First-principles data

Calculations on gaseous CrO2(NEtMe)2 (name: bis(ethylmethylamido)dioxochromium) with ωB97M-V without VV10//ωB97X-D3(BJ) (remark: not checked against measurements) yield an isotropic static electronic polarizability of 20.8 Å^3. With ωB97M-V without VV10//ωB97X-D3(BJ), we obtain for gaseous MgCp(OSiMe3) (name: (cyclopentadienyl)(trimethylsiloxo)magnesium) (remark: not checked against measurements) an isotropic static electronic polarizability of 20.3 Å^3. With ωB97M-V without VV10//ωB97X-D3(BJ), we obtain for gaseous Hf(NMe2)3(OAc) (name: (acetato)tris(dimethylamido)hafnium) (remark: not checked against measurements) an isotropic static electronic polarizability of 26.1 Å^3. Calculations on gaseous SeH(NHtBu) (name: (tert-butylamido)hydridoselenium) with ωB97M-V without VV10//ωB97X-D3(BJ) (remark: not checked against measurements) yield an isotropic static electronic polarizability of 13.1 Å^3.